Simulation summary

crystal & symmetry & method & result \\
\hline
Hf2Ru5B4 & Pbam & r2SCAN meta-GGA & states at Fermi level with spin-orbit coupling 0.41 per eV per atom; cohesive energy with spin-orbit coupling 6.74 eV/atom \\
Mg2ZrCu9 & R-3m & r2SCAN meta-GGA & energy of formation -0.10 eV/atom \\
ScZrC & P21/c & r2SCAN meta-GGA & nearest neighbours (Zr–C) 2.27 Å; nearest neighbours (Sc–C) 2.31 Å \\
ReTeSeCl4 & I-4 & r²SCAN+rVV10 & nearest neighbours (Te–Cl) 2.36 Å; nearest neighbours (Re–Se) 2.43 Å; nearest neighbours (Re–Cl) 2.47 Å \\